| Compound | Case | Theory | Remark | C_Q (e²qQ/h) of ⁷¹Ga [MHz] |
|---|---|---|---|---|
| a-GaZnO (Ga:Zn = 5:1) | Ga atom (bonded to 4 O at 1.84 to 1.90 Å) (the higher in coupling of 2 such), defect-free, quenched sample 7 | HSE06 on r2SCAN geometries | such values missed their lab check; a learned potential made the glass; the sign means little, as η is near 1 | 18.1 |
| a-InGaO (In:Ga = 1:5) | Ga atom (bonded to 4 O; 3.59 Å from the defect) at interstitial H (charge -1; as a hydroxyl; nearest metals Ga at 2.5 Å, Ga at 2.5 Å, Ga at 2.6 Å, Ga at 2.6 Å and Ga at 2.9 Å) | LAK on r2SCAN geometries | such values missed their lab check; a learned potential made the glass; metals trap two of the electrons, and in HSE06 such forms are almost never as stable as charge +1; includes a lasting rearrangement of the glass | -19.6 |